First-principles data

Formula & Space group & Case & Functional & Remark & Result \\
\hline
Sr$_{3}$Sb$_{2}$O$_{8}$ & R$\bar{3}$m, No. 166 & biaxial ε$_{∥}$ = +2%, (0001) plane & DFT (r2SCAN) & - & energy relative to the unstrained cell 4.154 meV/atom; mean in-plane stress, positive in tension 2.252 GPa \\
intermetallic Ni$_{2}$AgCu$_{5}$ & Pmm2, No. 25 & uniaxially strained by -3% along [100], zero transverse strain & PET-OMat-S (machine-learned potential) & - & energy relative to the unstrained cell 8.463 meV/atom; uniaxial stress, positive in tension -7.795 GPa \\
Cd$_{3}$MnMg$_{4}$S$_{4}$Te$_{4}$ & Cm, No. 8 & uniaxially strained by +4.5% along [010], zero transverse strain & MACE-MPA-0+D3(BJ) (machine-learned potential) & - & energy relative to the unstrained cell 11.28 meV/atom; uniaxial stress, positive in tension 2.765 GPa \\
gamma′-trinickel aluminide & Pm$\bar{3}$m, No. 221 & biaxial ε$_{∥}$ = -1%, (001) plane & PET-OMat-S (machine-learned potential) & - & energy relative to the unstrained cell 1.511 meV/atom; mean in-plane stress, positive in tension -2.222 GPa \\
AlInPAs & Pmm2, No. 25 & uniaxially strained by +3% along [001], zero transverse strain & DFT-PBEsol & - & energy relative to the unstrained cell 6.467 meV/atom; uniaxial stress, positive in tension 2.882 GPa \\
Sb$_{2}$AsTe & C2/m, No. 12 & sheared by +4.5% between the [010] and [100] axes & CHGNet 0.3.0 (machine-learned potential) & doubtful & energy relative to the unstrained cell -15.26 meV/atom; shear stress -0.052 GPa \\
Cs2CaZn2S4 & C2/m & +2% uniaxial strain along [010], other dimensions held & DFT (r2SCAN) & - & energy relative to the unstrained cell 2.199 meV/atom; uniaxial stress, positive in tension 1.290 GPa \\
SiGeS4 & I-4 & -3% biaxial strain in the (100) plane, other dimensions held & DFT-PBEsol & - & energy relative to the unstrained cell 11.39 meV/atom; mean in-plane stress, positive in tension -2.544 GPa \\
intermetallic PtCu & C2, No. 5 & biaxial ε$_{∥}$ = -3.6%, (100) plane & DFT-PBEsol & - & energy relative to the unstrained cell 49.52 meV/atom; mean in-plane stress, positive in tension -17.54 GPa \\
intermetallic YRu & Pm$\bar{3}$m, No. 221 & [111] axis strained uniaxially by -2.25% & SevenNet-l3i5 (machine-learned potential) & - & energy relative to the unstrained cell 1.451 meV/atom; uniaxial stress, positive in tension -1.041 GPa \\
Zr4Au4AlGa3 & P-43m & +3% uniaxial strain along [001] & PET-OMat-S (machine-learned potential) & - & energy relative to the unstrained cell 5.688 meV/atom; uniaxial stress, positive in tension 2.846 GPa \\
La2YCu3O6 & C2/m & +1.5% biaxial strain in the (001) plane & SevenNet-l3i5 (machine-learned potential) & - & energy relative to the unstrained cell 2.381 meV/atom; mean in-plane stress, positive in tension 1.478 GPa \\
K$_{4}$Cd$_{4}$As$_{2}$BiSb & I4mm, No. 107 & biaxial ε$_{∥}$ = -2.4%, (110) plane & AM05 & - & energy relative to the unstrained cell 6.445 meV/atom; mean in-plane stress, positive in tension -1.521 GPa \\
Pt$_{2}$Ge$_{2}$TeSe & P2$_{1}$, No. 4 & [010] axis strained uniaxially by +2% & DFT-PBEsol & - & energy relative to the unstrained cell 4.954 meV/atom; uniaxial stress, positive in tension 4.181 GPa \\
tetradymite-type Bi$_{2}$Te$_{2}$Se & R$\bar{3}$m, No. 166 & uniaxially strained by +4.5% along [11$\bar{2}$0], zero transverse strain & optB86b-vdW & - & energy relative to the unstrained cell 13.88 meV/atom; uniaxial stress, positive in tension 2.909 GPa \\
Pb$_{5}$STe$_{2}$Se$_{2}$ & Imm2, No. 44 & uniaxially strained by +1.5% along [010], zero transverse strain & PET-OMAD-S (machine-learned potential) & - & energy relative to the unstrained cell 2.347 meV/atom; uniaxial stress, positive in tension 1.625 GPa \\
gray arsenic & R$\bar{3}$m, No. 166 & [1$\bar{1}$00] axis strained uniaxially by +1% & HSE06+D3(BJ) & - & energy relative to the unstrained cell 0.496 meV/atom; uniaxial stress, positive in tension 0.761 GPa \\
BaSrZr$_{2}$O$_{6}$ (barium strontium zirconium oxide) & Amm2, No. 38 & biaxial ε$_{∥}$ = +2%, (100) plane & SevenNet-0+D3(BJ) (machine-learned potential) & - & energy relative to the unstrained cell 10.98 meV/atom; mean in-plane stress, positive in tension 5.500 GPa \\
Au$_{3}$AgIn$_{3}$Sb$_{2}$ (gold silver indium antimonide) & I$\bar{4}$m2, No. 119 & biaxial ε$_{∥}$ = -2%, (110) plane & hybrid DFT (HSE06) & doubtful & energy relative to the unstrained cell 3.931 meV/atom \\
MnBa$_{2}$P$_{2}$O$_{8}$ & C2/m, No. 12 & (001) plane strained biaxially by +1.6%, remaining dimensions unchanged & CHGNet 0.3.0 (machine-learned potential) & - & energy relative to the unstrained cell 3.399 meV/atom; mean in-plane stress, positive in tension 1.935 GPa \\
Na2ThSb2 & P-3m1 & +0.75% shear strain between [1-100] and [11-20] & hybrid DFT (HSE06) & - & energy relative to the unstrained cell 0.135 meV/atom; shear stress 0.183 GPa \\
In$_{5}$PAs$_{4}$ & Imm2, No. 44 & biaxial ε$_{∥}$ = +2.25%, (100) plane & DFT (r2SCAN) & - & energy relative to the unstrained cell 10.06 meV/atom; mean in-plane stress, positive in tension 2.511 GPa \\
InB$_{3}$N$_{2}$P$_{2}$ & Pmm2, No. 25 & biaxial ε$_{∥}$ = -1.5%, (010) plane & r2SCAN+rVV10 & - & energy relative to the unstrained cell 12.58 meV/atom; mean in-plane stress, positive in tension -9.658 GPa \\
monoclinic magnesium tungstate & - & [010] axis strained uniaxially by -0.5% & PET-OMAD-S+D3(BJ) (machine-learned potential) & - & energy relative to the unstrained cell 0.123 meV/atom; uniaxial stress, positive in tension -0.784 GPa \\
intermetallic Fe$_{3}$Al$_{2}$ & Fdd2, No. 43 & (010) plane strained biaxially by -2.4%, remaining dimensions unchanged & MEAM (force field) & - & energy relative to the unstrained cell 15.07 meV/atom; mean in-plane stress, positive in tension -8.457 GPa \\
In$_{6}$TeSe$_{2}$S$_{3}$ & P3m1, No. 156 & [11$\bar{2}$0] axis strained uniaxially by -1% & r2SCAN+D3(BJ) & - & energy relative to the unstrained cell 0.597 meV/atom; uniaxial stress, positive in tension -0.644 GPa \\
Fe2Ni3Cu & P4/mmm & +0.75% biaxial strain in the (110) plane & EAM (force field) & - & energy relative to the unstrained cell 0.446 meV/atom; mean in-plane stress, positive in tension 0.811 GPa \\
MgAl2O4 spinel & Fd-3m & -1.5% biaxial strain in the (110) plane & rigid-ion Morse (force field) & - & energy relative to the unstrained cell 4.860 meV/atom; mean in-plane stress, positive in tension -5.513 GPa \\
mercury(II) oxide & P3$_{2}$21, No. 154 & [11$\bar{2}$0] axis strained uniaxially by +2% & HSE06+D3 & - & energy relative to the unstrained cell 0.517 meV/atom; uniaxial stress, positive in tension 0.607 GPa \\
Ba6Zn2HgIn3 & Immm & +2.25% shear strain between [010] and [100] & MACE-MPA-0 (machine-learned potential) & - & energy relative to the unstrained cell 1.210 meV/atom; shear stress 0.462 GPa \\
MgHg3Se3Te & P3m1 & +3% biaxial strain in the (11-20) plane, other dimensions held & PET-MAD-S 1.6+D3(BJ) (machine-learned potential) & - & energy relative to the unstrained cell 16.55 meV/atom; mean in-plane stress, positive in tension 2.764 GPa \\
Hg$_{3}$Be$_{3}$SeTe$_{5}$ & P3m1, No. 156 & [0001] axis strained uniaxially by +1% & DFT (r2SCAN) & - & energy relative to the unstrained cell 0.755 meV/atom; uniaxial stress, positive in tension 0.886 GPa \\